| formula | symmetry | case | theory | result |
|---|---|---|---|---|
| hcp Ag | P63/mmc | +0.75% shear strain between [11-20] and [0001] | TPSS | density of electronic states g(E) within roughly 0.2 eV on either side of the Fermi level 0.281 states/eV per atom; avg. Fermi velocity v_F 13.51 10⁵ m/s |
| In3Pd2Rh | P4/mmm, no. 123 | - | HSE | E_form -0.69 eV/atom |